Computed values

Q: What does v2-sregTM give for Si_I (site 2 of 4) in NaAuI4O12 [P1] (site fraction 1/8)?
A: The net spin moment of the cell is 1.016 μB and the largest spin moment on one atom is 0.224 μB.

Task: estimate the HISS result for the (100) face of In4GeS3 [Pmmn] (13.9 Å thin film) (remark: doubtful: this k-mesh is coarse for a metal).
Answer: work function 3.8 eV